First-principles data

| formula | symmetry | case | method | remark | result |
|---|---|---|---|---|---|
| reaction Al(C2H5)(acac)* → Al(acac)* + C2H5* on Al-terminated θ-CuAl2(001) | - | acac: acetylacetonate | optB88-vdW//rev-vdW-DF2 | this method puts whole depositions too far uphill; the surface itself rearranges | ΔE_r (each adsorbed species calculated separately) 0.67 eV |
| polar orthorhombic Pca2₁ ZrO2 with Al on an Zr site paired with a vacant O site at the 180° domain wall on (010) | - | with the tetragonal pattern kept and the polar layers in register, charge +1, defect at (0, 0, 0) and (-0.25, -0.25, 0.25) of the non-polar parent's cell, 3-fold O site, one defect per 54 Å² of wall | r2SCAN on r2SCAN+rVV10 geometries | not checked against measurements; the wall slides freely from some places; uncorrected for its images' field, which can attract the wall | binding energy of the defect to the domain wall, positive for attraction 0.996 eV |
| non-crystalline Ga-Zn oxide of metal composition Ga:Zn = 2:1 | - | O atom (bonded to 3 Ga; 2.83 Å from the defect) at an O vacancy (charge +2; the missing O was bonded to 3 Ga; nearest metals Ga at 2.2 Å, Ga at 2.2 Å, Ga at 2.8 Å, Ga at 3.3 Å and Zn at 3.4 Å) | r2SCAN meta-GGA | such values missed their lab check; a learned potential made the glass; includes a lasting rearrangement of the glass | ¹⁷O NMR quadrupolar coupling parameter C_Q 6.60 MHz; EFG asymmetry parameter η 0.21 |
| Ru(OH) adsorption on Ru/Si-terminated CsCl-type RuSi(110) | - | - | rev-vdW-DF2 | this method missed its lab check | energy of formation from Ru(s), H2O(g) and H2(g) 1.05 eV |
| Cu | Fm-3m | interstitial F, another low site, F next to 4 Cu, 1.55 Å from the nearest ideal Cu site | r2SCAN meta-GGA | rough, from a coarse k-mesh | defect relaxation volume 16.2 Å³ |
| reaction TaCp(NH)(CO)2* → TaCp(NH)(CO)* + CO* on N-terminated ε-TaN(10-11) | - | - | harmonic transition-state theory on optB88-vdW//rev-vdW-DF2 | the same calculation in rev-vdW-DF2 missed its lab check on barriers | decadic logarithm of the forward rate coefficient in s⁻¹ at 200 °C 8.7; decadic logarithm of the forward rate coefficient in s⁻¹ at 300 °C 9.4; decadic logarithm of the forward rate coefficient in s⁻¹ at 400 °C 9.8; log10(k_rev/s⁻¹) at 300 °C, per site at unit coverages 8.2 |
| the aqueous cleavage of the Si-O bond of SiF3-OSi(OH)3 (a cluster model of SiO2) by H2F3⁻ | - | 3 further explicit waters, etchant at 1 mol/L, associative path | r2SCAN-D4/SMD//B3LYP-D4 | this method missed its lab check | free energy of the fourth transition state (Si–O bond breaking with hydrogen transfer) with respect to the isolated reactants at 25 °C -34.5 kJ/mol; ΔG(separated reactants → product complex) at 25 °C -70.8 kJ/mol |
| the sublimation 1/2 Al2(C8H15N2)2(Et)4(s) → AlC12H25N2(g) (C8H15N2 has SMILES CCC(C)N=C1CCC[N-]1) | - | molecular crystal, space group P21/c, 2 formula units per primitive cell | r2SCAN+rVV10//rev-vdW-DF2 | the same calculation in rev-vdW-DF2 missed its lab check on differences between like compounds | vibrationless sublimation energy Δ_subE at 0 K 146.2 kJ/mol; ΔH_sub(298 K) estimated as ΔE_static − 2RT 141.2 kJ/mol |
| orthorhombic nickel monosilicide (NiSi) | Pnma, #62 | vacancy-mediated Co diffusion, on Si's site, paired with a vacancy of Si, axes b < a < c | RPBE on r2SCAN geometries | not checked against measurements; an upper bound; activation energies built on it missed their lab check | migration energy along [010] 0.76 eV; upper bound on the migration barrier for three-dimensional diffusion 1.40 eV; highest saddle-point energy for solute jumps, relative to the most stable solute–vacancy pair 0.33 eV |
| HfO2(-111) (monoclinic, hydroxylated, terminal OH 2.3/nm², bridging OH 2.3/nm²) | - | band of the torsion of OH bonded to Hf (mixed with the Hf-O stretch of OH bonded to Hf; one mode per cell) at the reacting site before the step O-H* + SiMe3(NMe2) → O-SiMe3* + HNMe2, 1.3 nm² cell | GGA-PBEsol | not checked against measurements | integrated IR absorption intensity per cell, polarised along the surface normal 41 km/mol |
| pair of neutral Rb and Sr atoms in vacuum | - | lowest electronic state found, positive if the Sr end is positive | scalar-relativistic r2SCAN | - | μ(R = 0.7 Å) -0.52 D; μ(R = 0.8 Å) -0.56 D; μ(R = 0.9 Å) -0.44 D; μ(R = 1 Å) -0.17 D; μ(R = 1.1 Å) -0.17 D; μ(R = 1.2 Å) -0.33 D |
| CH3OH adsorbed on Rh(111) precovered with 9.9 CO per nm² | - | 1.01 nm² cell | optB88-vdW//rev-vdW-DF2 | the same calculation in rev-vdW-DF2 missed its lab check on clean surfaces | adsorption energy E_ads (negative = bound) -0.78 eV; coverage-induced change in adsorption energy from the clean surface (positive if weaker) -0.08 eV |
| a-InGaZnO (In:Ga:Zn = 1:3:6) | - | O atom (bonded to 4 Zn; 3.58 Å from the defect) at interstitial H (charge -1; as a hydroxyl; nearest metals Ga at 2.4 Å, Zn at 2.5 Å, Zn at 2.6 Å, Zn at 2.7 Å and Ga at 2.9 Å) | HSE06 on r2SCAN geometries | such values missed their lab check; a learned potential made the glass; metals trap two of the electrons, and in HSE06 such forms are almost never as stable as charge +1; includes a lasting rearrangement of the glass | ¹⁷O NMR quadrupolar coupling parameter C_Q 0.72 MHz |
| Ru(0001) (clean surface) | - | reaction Ru(dmpd)2 → C14H21Ru* + H* (by C-H scission; Ru(dmpd)2 = bis(2,4-dimethylpentadienyl)ruthenium) at a full inhibitor layer of acetic acid (bound by AcOH → C2H3O2* + ½ H2; 7.6 per nm²), less one molecule per cell,, 1.57 nm² cell, gas at 10 Pa | transition-state theory on r2SCAN+rVV10 | not checked against measurements; a product has no bond to the surface, and might desorb; with estimated vibrations | log10 of the back-reaction rate constant in s⁻¹ at 250 °C 2.3 |
| a-InGaZnO4 | - | In atom (bonded to 5 O and 1 H; to 6 O without the defect; 2.13 Å from the defect) at an O vacancy holding one H (charge +1; as H on metal; the missing O was bonded to 2 In, 1 Ga and 1 Zn; nearest metals Ga at 1.7 Å, In at 2.4 Å, Zn at 2.6 Å, In at 2.8 Å and Zn at 3.2 Å) | HSE06 on r2SCAN geometries | such values missed their lab check, which had only other elements; a learned potential made the glass | ¹¹⁵In nuclear quadrupole coupling constant (C_Q) 212 MHz |
| Si32C16O48H32 model of organosilicate glass (SiCOH) in which one bridge in four is CH2 | - | one triplet O2 molecule, at one cell's bottleneck, in a ring of 7 Si and 7 O atoms, centred 2.43 Å from the nearest atom of the undisturbed glass, closest contact O to O 2.67 Å, at the transition state | r2SCAN+rVV10 | the glass is a bond-switching model; the search can miss sites where the gas takes an electron or reacts | molecular Bader charge -0.03 e; fraction of the gas-phase spin moment remaining localized on the molecule 0.99; molecular bond distance d_mol 1.224 Å; largest single-atom displacement of the glass network 0.23 Å; distortion energy of the glass matrix 0.12 eV |
| GaN, layered hexagonal, buckling suppressed by constraint, cation-site dopants Li (8.33%) and Nb (8.33%) | - | stress-free, one quasi-random Ga40Li4Nb4N48 cell | r2SCAN meta-GGA | not checked against measurements | a 3.333 Å; unit-cell dimension along the c axis 4.700 Å |
| the aqueous conversion of [Sn(C2H4NO2)(H2O)2]⁺ (distorted seesaw, singlet, ligand bound by 1 amine N and 1 carboxyl O) to [Sn(C2H5NO2)(OH)(H2O)2]⁺ (seesaw, singlet, ligand bound by 1 carboxyl O, protonated at amine N) | - | balanced by liquid water; ligand, in any protonation state: glycinate | LC-ωPBE-D3(BJ)/SMD//B3LYP-D4 with no outer waters | not checked against measurements | ΔG°(25 °C) 16.6 kJ/mol |
| MoFCl5⁻(g) → MoCl5⁻(g) + F(g) | - | - | ωB97M-V//ωB97X-D3(BJ) | not checked against measurements; far from the other functionals | dissociation energy (T = 0 K) 3.27 eV |
| β-ZrF4(-111) surface | - | reaction Zr* + F* + Ga(NMe2)3(g) → Zr(NMe2)* + GaF(NMe2)2(g) at a top Zr atom (originally bonded to 6 F), 1.80 nm² cell | HSE06-D3(BJ)//r2SCAN+rVV10 | not checked against measurements | ligand uptake energy (negative = exothermic) 0.05 eV |
| a-InGaZnO (In:Ga:Zn = 4:2:3) | - | O atom (bonded to 2 In, 1 Ga and 1 Zn; 3.72 Å from the defect) at an O vacancy holding two H (charge 0; as two H on metals; the missing O was bonded to 4 In; nearest metals In at 2.1 Å, In at 2.2 Å, In at 2.6 Å, In at 2.6 Å and In at 3.3 Å) | r2SCAN meta-GGA | such values missed their lab check; a learned potential made the glass | ¹⁷O NMR quadrupolar coupling parameter C_Q 3.28 MHz; EFG asymmetry parameter η 0.50 |
| 1T-hafnium disulfide | - | Cr interstitial defect (Cr_i) | HSE06 hybrid DFT | this charge state isn't settled | shortest Cr–S bond length, q = +3 2.45 Å; shortest Cr–S bond length, q = +2 2.49 Å |
| parallel bilayer of InSe with its upper layer shifted 1/6 of the cell's long diagonal from AbbA AbbA stacking | - | under a vertical pressure of 2 GPa, sites lettered from the bottom, anions in capitals, AbbA BccB is at 1/3 | r2SCAN+rVV10 | not checked against measurements | energy (enthalpy) relative to AbbA BccB stacking 123.77 meV per unit cell; d_int (distance between the layers' facing atomic planes) 3.188 Å; electrostatic potential jump from the vacuum below to the vacuum above 1.4 mV |
| the aqueous cleavage of the Si-N bond of SiF3-NHSiH3 (a cluster model of silicon nitride) by two HF | - | 3 further explicit waters, etchant at 1 mol/L, its parts already together, associative path | r2SCAN-D4/SMD//B3LYP-D4 | this method missed its lab check | ΔG(separated reactants → product complex) at 25 °C -74.1 kJ/mol |
| a parallel bilayer of WSe2 midway between AbA BcB and AbA CaC stacking | - | under a vertical pressure of 1 GPa, sites lettered from the bottom, anions in capitals | DFT-LDA | not checked against measurements | stacking energy (enthalpy) relative to AbA BcB 26.36 meV per unit cell; d_int (distance between the layers' facing atomic planes) 3.094 Å |
| amorphous SiO2 with 4.1 OH per nm² | - | band of the Si-O stretch of O bonded to Hf and Si (mixed with the motion of the slab's own bonds; one mode per cell) at the reacting site before the step O-H* + O-HfCl3* → (O)2HfCl2* + HCl (earlier: HfCl4 binds at O-H and loses Cl as HCl), 1.5 nm² cell | rev-vdW-DF2 | one small patch, and a learned potential made the glass | average length of the stretching bonds 1.599 Å |
| removal of one neutral fluorine atom from NbF2Cl3⁺ in vacuum to leave NbFCl3⁺ | - | - | ωB97M-V//ωB97X-D3(BJ) | not checked against measurements | dissociation energy (T = 0 K) 2.00 eV |
| neutral Si–N hydrolysis of Si(NH2)2F-NHSiH3 (Si3N4 cluster model) in water | - | 2 further explicit waters, in pure water, associative path | PBE0-D3(BJ)/SMD//B3LYP-D4 | this method missed its lab check | relative Gibbs energy of intermediate 4 (adduct, 25 °C, separated reactants taken as zero) 8.7 kJ/mol; Gibbs free energy of the fifth transition state (Si–N bond cleavage) relative to the separated reactants at 25 °C 29.6 kJ/mol; ΔG(separated reactants → product complex) at 25 °C -58.7 kJ/mol |
| homogeneous gas reaction in which RhH(CO)3 oxidatively adds HI to afford RhH2I(CO)3 | - | - | ωB97X-D3(BJ) | - | q_Hirshfeld(Rh) in the first reactant 0.07 e; r(I-H) for the reacting bond of reactant 2 1.61 Å; MBO(I–H) for the reacting bond in the second reactant 0.99; Hirshfeld charge at the I center of the second reactant -0.06 e |
| F on O's site in amorphous In-Ga oxide (In:Ga = 1:5) | - | Fermi level at the conduction band minimum, against ½F2 and ½O2 | HISS | a learned potential made the glass; not checked against measurements; some of its traps are shallow in r2SCAN, and may ionise in a larger cell | σ(E_f) over sites, q = -1 0.47 eV |
| orthorhombic Ni5Al3 | Cmmm, #65 | Ni self-interstitial (Ni_i), Ni-Ni dumbbell on Ni's site, oriented about ⟨001⟩, with the a axis shorter than b | r2SCAN + dilute-defect thermodynamics | not checked against measurements | effective defect formation energy E_f,eff from the local Arrhenius slope of concentration at 300 °C, stoichiometric compound 3.92 eV; apparent activation energy of defect formation at 300 °C for a 0.2 at.% Al excess 4.09 eV; apparent activation energy of defect formation at 300 °C for a 0.2 at.% Ni excess 3.76 eV |
| non-crystalline Ga-Zn oxide of metal composition Ga:Zn = 5:1 | - | O atom (bonded to 2 Ga and 1 Zn; 2.82 Å from the defect) at an O vacancy holding two H (charge 0; as two H on metals; the missing O was bonded to 3 Ga; nearest metals Ga at 1.6 Å, Ga at 2.0 Å, Ga at 2.1 Å, Ga at 3.5 Å and Ga at 3.5 Å) | HSE06 on r2SCAN geometries | such values missed their lab check; a learned potential made the glass | ¹⁷O NMR quadrupolar coupling parameter C_Q 2.96 MHz |